DFT results

PBEsol predicts that Al₈NiCoRh₂Ru₄ (Cmmm) has a heat of formation of -0.77 eV atom⁻¹.
PBE+D3 predicts that ordered Rb₀.₅K₀.₅Cl (P4/mmm) (remark: doubtful: it includes the strain energy of another functional's geometry) has a heat of formation of -2.09 eV atom⁻¹.
PBE gives SnSiGe (Cm) a heat of formation of 0.08 eV atom⁻¹.
r²SCAN gives SnMg₂SiN₄ (P2₁) a heat of formation of -0.90 eV atom⁻¹.
PBE gives Rb₄PdPtC₄ (rubidium palladium platinum carbide) (C2/m) a heat of formation of -0.08 eV atom⁻¹.
r²SCAN predicts that HfTi₂CN₂ (P3m1) has a heat of formation of -1.68 eV atom⁻¹.
PET-MAD-S 1.6 (machine-learned potential) gives molybdenum monocarbide (MoC) (F4̄3m) a heat of formation of 0.39 eV atom⁻¹. In the lab, MoC (phase not stated) shows a formation enthalpy of -8.368 kJ/mol (298 K).
PBEsol predicts that Ru₃Rh intermetallic (Pm3̄m) has a heat of formation of 0.08 eV atom⁻¹.
PBE gives NbMoS₄ (niobium molybdenum sulfide) (C2/m) (remark: doubtful: it includes the strain energy of another functional's geometry) a heat of formation of -1.00 eV atom⁻¹.
LDA predicts that Ti4CN3 (P4/mmm) (remark: doubtful: it includes the strain energy of another functional's geometry) has a heat of formation of -2.06 eV atom⁻¹.
LDA gives AuCuIn₈ intermetallic (C222) (remark: doubtful: it includes the strain energy of another functional's geometry) a heat of formation of -0.04 eV atom⁻¹.
PBE predicts that In₆Al intermetallic (C2/m) has a heat of formation of 0.06 eV atom⁻¹.
SCAN gives yttrium orthoniobate (YNbO₄) (P2/c) (remark: doubtful: it includes the strain energy of another functional's geometry) a heat of formation of -3.44 eV atom⁻¹.
r²SCAN+rVV10 predicts that TaSnS3Se (Pm) (remark: doubtful: it includes the strain energy of another functional's geometry) has a heat of formation of -0.82 eV atom⁻¹.
PBE+D3(BJ) gives a sheet of NbWTe4 (Cm) (1 layer) a heat of formation of -0.11 eV atom⁻¹.
PET-OMat-S (machine-learned potential) gives InAlS₃ (indium aluminum sulfide) (R3c) a heat of formation of -0.74 eV atom⁻¹.